First-principles data

MgCdTe2 (I-42d) by DFT (PBEsol) => calculated E_gap 1.5 eV
AlNbAs2Br2 (Pm), nanosheet, 1L by MS2 (remark: doubtful) => ionization potential (IP) 5.5 eV
ordered SnS0.75Se1.25 (Pm), point defect As_S (site 1 of 3), 1 out of 6 by PBE+D3(BJ) (remark: doubtful) => substitutional energy 1.5 eV
ordered Sr0.5Ca0.5F2 (R-3m) by HSE06 hybrid DFT => calculated E_gap 9.1 eV
CdSnSiGeO7 (P1) by r2SCAN meta-GGA => electron effective mass 0.31 m0
BiSbSeTe2 (P1), Sn substituting for Bi (next to 4 Se and 2 Te), 1 in 6 by PET-OMat-S (machine-learned potential) (remark: doubtful: it includes the strain energy of another functional's geometry) => substitutional energy 0.0 eV
(0001) D019 Mg0.25Cd0.75 surface, thickness t = 7.5 Å by PET-OMat-S (machine-learned potential) => specific surface energy 0.4 J m-2
Si3GeC4, sheet by DFT (PBE) => electron affinity 2.6 eV
luzonite-type In3GaAs4 (P-43m) by DFT (PBEsol) => volume 27 Å3/atom
boron monoarsenide (BAs) (P6_3/mmc), nanosheet, 3-layer-thick film by r2SCAN meta-GGA => electron affinity 4.9 eV
ordered InP0.25As0.75 (R3m) by DFT (PBE) => cell length a 4.327 Å, c lattice constant 42.35 Å
Zr2Rh2BiSb (R3m) by revPBE (remark: doubtful: it includes the strain energy of another functional's geometry) => ΔHf -0.8 eV per atom
indium(II) telluride (InTe) (R3m), nanosheet, 1L by PBE+D3(BJ) => ionization potential (IP) 5.5 eV
ordered HfSe1.2Te0.8 (P3m1) by DFT-LDA => density of states N(E) averaged over approximately EF ± 0.4 eV 0.204 states/eV per atom
t-barium tin tetrafluoride, nanosheet, 2-layer-thick film by HSE06@PBE => calculated E_gap 4.4 eV
TiSnS2Se2, point defect Bi_Sn in a sheet, 16.7% Bi doping by r2SCAN meta-GGA (remark: doubtful) => WF 6.1 eV
Tl3Ag (Fm-3m) by MACE-MPA-0 (machine-learned potential) => bulk modulus B 30 GPa
ZrTiCSe (R3m), point defect Ti_Zr^×, 28 atoms per supercell by RPBE => density of states N(E) averaged over approximately EF ± 0.4 eV 0.389 states/eV per atom
HfNbC2 (Pmmm), point defect Ti_Hf, biaxially strained by +0.8% in the (100) plane ({110} in cubic notation), substituted fraction 1/8 by DFT-LDA => density of states N(E) averaged over approximately EF ± 0.4 eV 0.294 states/eV per atom
Bi6Te6Se2S, nanosheet by DFT-LDA => electron affinity 4.9 eV
BiSb3Se3Te3 (Cm), point defect Sb_Se^× (next to 3 Sb), 30 atoms per supercell by PBEsol+D3(BJ) (remark: doubtful) => total spin magnetic moment of the cell 0.001 Bohr magnetons, largest local magnetic moment (spin contribution) 0.000 Bohr magnetons
cadmium dichloride (CdCl2) (R-3m), nanosheet, 2-layer-thick film by PBE+D3 => cleavage energy Ecl 0.2 J m-2
lithium gallium disulfide (LiGaS2) (R3m) by PET-OMat-S+D3(BJ) (machine-learned potential) => G_Hill 18.43 GPa, Hill Young's modulus EH 48.70 GPa, stiffness matrix element C11 89.27 GPa, stiffness matrix element C12 40.26 GPa, stiffness matrix element C13 22.70 GPa, stiffness matrix element C33 67.95 GPa
WMoSe2Te2 (Cm), nanosheet, 2-layer-thick film by DFT-LDA => electron affinity 4.1 eV